First-principles data

The reaction O-[C3H9Si]* + ZrCp(NMe2)3 → O-Zr(C5H5)(NMe2)2* + [C3H9Si]NMe2 (ZrCp(NMe2)3 = (cyclopentadienyl)tris(dimethylamido)zirconium) at a full inhibitor layer of (dimethylamino)trimethylsilane (bound by SiMe3(NMe2) + H* → SiC3H9* + C2H7N; 2.5 per nm²) on a-HfO$_{2}$ slab with 6.7 surface OH per nm² (1.19 nm² slab cell, gas phase at 10 Pa) was studied in transition-state theory on rev-vdW-DF2//r2SCAN+rVV10 (remark: not checked against measurements; a higher saddle may lie on the way; from a constrained structure, not a true saddle; one patch of a glass that a learned potential made; with estimated vibrations), where its log10 of the first-order rate constant for reaction of the adsorbed species, in s⁻¹, at 250 °C equals -18.2.